Simulation summary

CaCs7Te5F23 [P-1]; r2SCANh; V/N 23.4 Å^3/atom
In4HfRuB6O18 (112) [P-1], on: cation; r²SCAN; Ead of CO on a metal(loid) cation -3.03 eV
NaC7Bi3 [P6/m]; r2SCAN+rVV10; bulk modulus B0 75 GPa
IrCa2 [Fm-3m]; r2SCAN+rVV10; formation enthalpy -0.18 eV/atom
Ti3C2As [P-3m1]; r²SCAN; crystallographic density Dx 5.47 g/cm3; E_hull (compound itself excluded from the hull) 50 meV atom⁻¹; cohesive energy Ec 6.32 eV/atom; electronic DOS g(EF) 0.47 per eV per atom
PdSi9 [R-3m]; GGA-PBEsol; V/N 19.5 Å^3/atom
Cs3PbLa4Ta5O21 [P1]; r²SCAN; G-modulus 21 GPa; Young's modulus 54 GPa
Ca3In2Te4 [P-3m1], (0001) surface; r²SCAN; IP 4.71 eV
IrTi4Se8 [P-3m1]; r²SCAN; G-modulus 47 GPa; Young's modulus 115 GPa
Cs2Rb2BaSrTh2O8 [Pma2]; HSE; computed smallest direct gap 4.76 eV; computed band gap in the presence of spin-orbit coupling 4.48 eV
Pu2Ba3O7 (100) [Cmc21], slab: large; the study of adsorption in HSE06+D4 (starting from r2SCAN+rVV10's structures); HSE06-D4 adsorption energy of CO -1.09 eV
ThCe2PbGe4O16 [C2]; r²SCAN; V/N 12.1 Å^3/atom
Zn9B2N8 (110) [P213]; r²SCAN; surface energy per unit area 0.85 J/m2
AlSbO4 (110) [I41md], slab: large; the study of adsorption in HSE06 (starting from r2SCAN's structures); HSE06 adsorption energy of OH 1.55 eV
Fe3B4 [Immm]; r²SCAN (remark: another defect is cheaper); ΔE for the lowest-energy site swap of two unlike atoms 4.22 eV
Mg3BaGeN4 [I4/m]; an estimate of Ce³⁺'s light (r2SCAN+U ΔSCF and a learned potential's force constants); estimated Ce³⁺ Stokes shift 0.18 eV; estimated bandwidth of each component of the Ce³⁺ emission doublet at 300 K 167 meV